Calculated properties

CH₇Al₃O (space group P1̄) by MGGAC → me* 1.64 mₑ
TiCaF₅ (space group C2/c) by PBEsol+SOC → max. atomic spin moment ms 0.889 Bohr magnetons, largest absolute orbital contribution to an atom's magnetic moment 0.035 Bohr magnetons